HSE06 hybrid DFT predicts that wurtzite-kesterite silver zinc tin sulfide has a calculated least direct gap of 1.77 eV. r2SCAN meta-GGA gives Li2ZnGa (F-43m, cubic) a bulk modulus of 51 GPa. r2SCAN+rVV10 predicts that LiSc2Al5(2 1 1) surface (I4/mmm, tetragonal) has a surface energy of 1.63 J/m². r2SCAN meta-GGA gives SrRhO3 (Pnma, orthorhombic) a density of 6.53 g/cm³, an energy above competing phases of 20 meV/atom, a cohesive energy of 4.97 eV/atom and a states at Fermi level of 0.41 per eV per atom. r2SCAN meta-GGA predicts that RbCuHfS3 (Cmcm, orthorhombic) has a formation energy of -1.49 eV per atom. r2SCAN+D4 gives ZrTa2 (P-3m1, trigonal) a magnetic moment of 0.00 μB per atom. HSE06 hybrid DFT predicts that BeSiS3 (P42/mnm) has a calculated band gap of 3.54 eV. r2SCAN+rVV10 predicts that Ba2Sr2AsPH2(1 0 0) surface (P21, monoclinic) has a surface energy of 0.70 J/m².